formula	space group	theory	result
HgGa4P4Se	R3m, no. 160	DFT-r2SCAN	P 3p-band center vs. VBM (occupied states) -3.43 eV; 4p orbital population per Se atom (occupied states) 4.9; Se 4p-band center vs. VBM (occupied states) -2.69 eV
Cs2KLuCl6	Fm-3m, no. 225	DFT-HSE06	calculated band gap 6.67 eV
Ca3In2Bi4	Pnnm, no. 58	r2SCAN+rVV10	calculated SOC-corrected band gap 0.00 eV
C10H20CuN2O4	P1, no. 1	r2SCAN+rVV10	conduction-band density-of-states effective mass 11 mₑ; effective conduction band density of states (300 K) 9.4e+20 cm⁻³; gap to the next-higher conduction band in the same spin channel 2.21 eV; absolute energy difference between the majority- and minority-spin conduction band edges 2.24 eV; hole effective mass m_p* 12 mₑ; density-of-states mass m_d* for holes 5.4 mₑ
Mg11Mn2O13	Immm	r2SCAN+U shifted to the HSE06 gap	refractive index extrapolated to infinite wavelength 1.76; clamped-ion dielectric permittivity ε(∞) 3.08; real part of the complex refractive index at 589 nm 1.78; optical anisotropy Δn in the long-wavelength limit 0.014; refractive-index anisotropy at 589 nm 0.016; Abbe coefficient 52
Sr2Pd3AlSn4	P-4m2	DFT-r2SCAN	free-carrier plasma energy without interband screening 4.73 eV; smallest principal value of unscreened ħω_p 3.52 eV; lowest plasmon excitation energy 12.24 eV; Q_LSP (−ε′/ε″) at 633 nm 0.32; fraction of incident sunlight absorbed by an opaque specimen 40 %; visible transmittance T_vis at a film thickness of 10 nm 40 %
C4H4BrKN2O3	P21/c, no. 14	r2SCAN+rVV10	electron effective mass along a direction 7° from [100] 3.4 mₑ; electron effective mass perpendicular to that direction 16 mₑ
Y2MgAu2	P4/mbm	DFT-r2SCAN	K_0 81 GPa
Nb7Co6	R-3m, no. 166	DFT-r2SCAN	formation energy from the elements -0.08 eV/atom
Sc2AuAl3	Pmm2, no. 25	DFT-r2SCAN	3d orbital population per Sc atom (occupied states) 1.9; centroid of the occupied Sc 3d PDOS (E_F = 0) -1.78 eV; 5d orbital population per Au atom (occupied states) 9.6; centroid of the occupied Au 5d PDOS (E_F = 0) -5.33 eV; 3p orbital population per Al atom (occupied states) 2.5; centroid of the occupied Al 3p PDOS (E_F = 0) -2.99 eV
K6O(SO4)2	Fm-3m	DFT-r2SCAN	mean atoms-in-molecules (AIM) basin volume for K 21.2 Å^3; mean atoms-in-molecules (AIM) basin volume for S 3.7 Å^3; mean atoms-in-molecules (AIM) basin volume for O 18.8 Å^3
Ti3MnPd2Al3	P-62m, no. 189	DFT-r2SCAN	ε′(633 nm) 5.4; imaginary permittivity ε″ at 633 nm 28
C4H8Cl3GaO	P21/m, no. 11	r2SCAN+rVV10	hull distance 76 meV per atom; cohesive energy E_c 4.05 eV/atom; mass density 1.96 g cm⁻³
NpCl3F	C2/m, no. 12	r2SCAN+rVV10	6d orbital population per Np atom (occupied states) 1.5; Np 6d-band center vs. VBM (occupied states) -3.53 eV; 5f orbital population per Np atom (occupied states) 3.8; Np 5f-band center vs. VBM (occupied states) -0.86 eV; 3p orbital population per Cl atom (occupied states) 5.3; Cl 3p-band center vs. VBM (occupied states) -2.38 eV
Eu3Os2O10	C2/m	DFT-HSE06	calculated band gap 0.48 eV
C4H4O2N2	P21/c, no. 14	r2SCAN+rVV10 shifted to the HSE06 gap	E_onset (direct absorption, α = 1/μm) 2.87 eV; calculated absorption onset relative to the band gap 0.04 eV; E_onset (direct absorption, α = 10/μm) 2.88 eV; direct absorption coefficient at 589 nm 0.00 per μm; ideal solar cell efficiency for a 0.5 μm thick absorber with direct absorption only 6.1 %